{"formula": "Ca-Ta co-doped m-HfO2 (P21/c), 6.25 cat% Ca and 12.5 cat% Ta", "case": "fully relaxed, single Hf26Ta4Ca2O64 SQS", "xc": "LDA", "remark": "not checked against measurements", "calculated bandgap (counting any defect levels) [eV]": 3.56}
{"formula": "reaction MoCp2Cl2* → MoCp2Cl* + Cl* on Mo(110) precovered with 11.4 O per nm²", "case": "simulation cell of 1.75 nm² in the surface plane", "xc": "rev-vdW-DF2", "remark": "this method missed its lab check on clean surfaces' barriers; the layer has a lower arrangement that the search missed; the barrier may be far too high, as the path may not begin at the reactant's lowest pose; the layer rearranges into a higher form than its reference, and a lower one may exist; any barrier to entering the layer is left out; no saddle was found on the path", "apparent activation energy along the proposed path, relative to the reactant in the gas phase [eV]": -2.07}
{"formula": "monoclinic ZrO2", "sg": "P21/c", "case": "C on O's site next to Sr on Zr's site, charge +1, spin 1/2, on the O site with 3 Zr at a mean 2.09 Å, about C1 symmetry, nucleus: O with 4 Zr at 2.09 to 2.35 Å, 2.58 Å from the atom with the most spin", "xc": "DD-PBE0 on HSE06 geometries", "remark": "this charge is never the stable one", "¹⁷O isotropic hyperfine coupling constant [MHz]": -2.95, "anisotropic ¹⁷O hyperfine coupling constant b (A∥ = a + 2b) [MHz]": -2.40, "oxygen-17 quadrupole coupling constant (QCC) [MHz]": -1.23, "spin density integrated over the atom's Voronoi cell [electrons]": 0.019}
{"formula": "gaseous ScEt3", "case": "name: triethylscandium", "xc": "binary-encounter-Bethe (BEB) theory on Hartree-Fock orbitals with an ωB97M-V threshold", "remark": "not checked against measurements", "total ionisation cross section σ_ion for 50 eV electrons [Å²]": 20.6, "total ionisation cross section σ_ion for 70 eV electrons [Å²]": 21.5, "total ionisation cross section σ_ion for 100 eV electrons [Å²]": 20.8, "total ionisation cross section σ_ion for 200 eV electrons [Å²]": 16.2, "total ionisation cross section σ_ion for 500 eV electrons [Å²]": 9.43, "total ionisation cross section σ_ion for 1000 eV electrons [Å²]": 5.69}
{"formula": "hydrogenated amorphous silicon (a-Si:H) containing 10% hydrogen (H12Si108 supercell)", "case": "one Kr atom, at one cell's bottleneck, in a ring of 11 Si atoms, centred 0.69 Å from the nearest atom of the undisturbed glass, closest contact Kr to H 2.38 Å", "xc": "r²SCAN on r²SCAN+rVV10 geometries", "remark": "not checked against measurements; a learned potential made the glass", "permeation energy barrier ΔE_perm (top of the easiest pathway through the glass, with the free gas as zero) [eV]": 3.98, "migration barrier from the lowest-energy site to the highest saddle point on the most favorable path through the glass [eV]": 2.78}
{"formula": "In–N bond cleavage in InF2(H2O)-NHIn(OH)2(H2O) (a cluster model of InN) by HCl in aqueous solution", "case": "3 additional explicit water molecules, 1 M preassociated etchant, incoming ligand binds to the metal first", "xc": "r²SCAN-D4/SMD//B3LYP-D4", "remark": "this method missed its lab check; the change with temperature is unreliable; the metal has fewer neighbors than in many solids, so may react far more easily than its film; the metal may hold too few waters; ωB97M-V's barriers on metals are below measured ones; forms with a further bridge, which can be much lower, were left out", "log10(k_Eyring/s⁻¹) per bond at 80 °C with 1 mol/L pre-associated etchant": 2.5}
{"formula": "alpha-Al2O3", "case": "V_O–Hf_Al center, charge -1, spin 1, about C1 symmetry, nucleus: O with 4 Al at 1.86 to 1.96 Å, 3.44 Å from the atom with the most spin", "xc": "HSE06", "remark": "the ground state is unsure", "local p-channel spin population (PAW-sphere projection) [electrons]": 0.014}
{"formula": "cubic NW", "sg": "Pm-3m", "case": "Cr_W defect", "xc": "PBEsol on r²SCAN geometries", "μ(Cr) [Bohr magnetons]": 0.61}